DFT results

CaYNi2 (space group R3m) | r2SCAN+rVV10 | ωp: 3.17 eV | rms electron group velocity at EF: 4.23 ×10⁵ m/s | product of resistivity and mean free path: 22.7 ×10⁻¹⁶ Ω m² | plasma frequency along the direction where it is lowest: 2.92 eV | highest plasma frequency ωp in any direction: 3.62 eV | ρλ along the most favorable axis: 20.7 ×10⁻¹⁶ Ω m²
ZrNbRu2Si2 (space group Pm) | r²SCAN | Zr-4d N(EF) per eV per Zr atom: 0.46 | Nb-4d N(EF) per eV per Nb atom: 1.01 | Ru-4d N(EF) per eV per Ru atom: 0.63 | Si-3p N(EF) per eV per Si atom: 0.16
HfPdAl2 (space group P4/mmm) | r²SCAN | Bader partial charge averaged over Hf sites: 0.63 e | Bader partial charge averaged over Pd sites: -1.98 e | Bader partial charge averaged over Al sites: 0.68 e
ordered Na0.75Li0.25AgF2 (space group C2/m) | r²SCAN | electron band mass: 0.64 m₀
K3LuAs2 (space group Ibam) | r2SCAN+rVV10 | mean Bader basin volume V_Bader of K: 26.0 Å^3 | mean Bader basin volume V_Bader of Lu: 17.8 Å^3 | mean Bader basin volume V_Bader of As: 55.6 Å^3
Mn5W(PO4)6 (space group P1) | r2SCAN+U | 24 component of the elastic stiffness tensor in Voigt notation: 6.0 GPa | 25 component of the elastic stiffness tensor in Voigt notation: -3.9 GPa | 26 component of the elastic stiffness tensor in Voigt notation: 9.6 GPa | 34 component of the elastic stiffness tensor in Voigt notation: 4.3 GPa | 35 component of the elastic stiffness tensor in Voigt notation: -18.5 GPa | 36 component of the elastic stiffness tensor in Voigt notation: -0.8 GPa
Sr2PdAu3As4 (space group P-4m2) | r²SCAN | Sr-4d N(EF) per eV per Sr atom: 0.21 | Pd-4d N(EF) per eV per Pd atom: 0.45 | Au-5d N(EF) per eV per Au atom: 0.15 | As-4s N(EF) per eV per As atom: 0.033 | As-4p N(EF) per eV per As atom: 0.50
Ba2Pd6InB (space group R-3m) | r²SCAN | minimum palladium–boron bond distance d_min: 2.13 Å | minimum palladium–indium bond distance d_min: 2.75 Å | minimum barium–palladium bond distance d_min: 3.18 Å